Computed values

## amorphous-SiO2/mostly crystalline HfO2 interface with a layer of tungsten oxide
r2SCAN with HSE06's opening results
remark: a learned potential made the glass
calculated slab band gap: 3.535 eV

## amorphous-SiO2/mostly crystalline HfO2 interface with a layer of barium oxide
r2SCAN with HSE06's opening results
remark: a learned potential made the glass
calculated slab band gap: 4.545 eV